DFT results

ordered GeS₀.₅Se₀.₅ [Pmn2₁] was studied in rev-vdW-DF2, where its lattice constant a equals 3.787 Å, its lattice constant b equals 10.81 Å and its lattice constant c equals 4.355 Å.

Mo₆SnS₈ Chevrel phase was studied in DFT (LDA) (remark: doubtful), where its density of states within about 0.4 eV of the Fermi level equals 0.471 states/eV per atom.

intermetallic CoIr [P4/mmm] was studied in DFT-PBE, where its density of states within about 0.4 eV of the Fermi level equals 1.394 states/eV per atom, its spin polarisation near the Fermi level equals -7.09 % and its largest spin moment on one atom equals 1.135 μB.

Within DFT-PBE, a (010) slab of InGaAlBSb₄ [Cm] (film thickness 6.4 Å) is found to have an electron affinity of 4.76 eV.

A substitutional Co impurity at the Cu site in intermetallic ThCu₂ [P6/mmm] (x_Co = 4.17%) was studied in DFT (r2SCAN), where its density of states within about 0.4 eV of the Fermi level equals 0.673 states/eV per atom.

Within WC, a (101) slab of titanium hydride (TiH₂) (ca. 8 Å thick, outermost hydrogen exchanged for fluorine) is found to have a calculated band gap of 0.00 eV.

Within DFT-PBEsol, a (100) slab of Mg₃SSe₂ [I4̄m2] (film thickness 8.3 Å) is found to have an electron affinity of 3.44 eV.

A (010) slab of ordered Mg₀.₂₅Cd₀.₂₅Zn₀.₅O [Amm2] (film thickness 12.0 Å) was studied in DFT-PBE, where its mean distance to the nearest neighbour equals 1.968 Å, its distance between the film's outermost nuclei equals 10.88 Å and its shortest distance between two atoms equals 1.907 Å.

The neutral O interstitial in strontium platinum gold arsenide Sr₄PtAu₃As₄ [P6₃/mmc] (periodic cell with 24 atoms) was studied in DFT-PBE, where its largest shift of a host atom equals 0.277 Å.

A (100) slab of tungsten ruthenium oxide WRuO₄ (approximately 10 Å in thickness, {110}-oriented in the parent tetragonal frame, sulfur in place of the outermost oxygen) was studied in hybrid DFT (HSE06) (remark: doubtful: this k-mesh is coarse for a metal), where its work function equals 5.10 eV.

A (112̄0) slab of TiSiC₂ [P3m1] (film thickness 8.1 Å) was studied in DFT-PBE, where its electron affinity equals 3.33 eV.

Within DFT-PBEsol, the (100) surface of Rb5Sr2Bi3 [I4/mmm] (11.7 Å film) is found to have an ionization potential of 2.50 eV.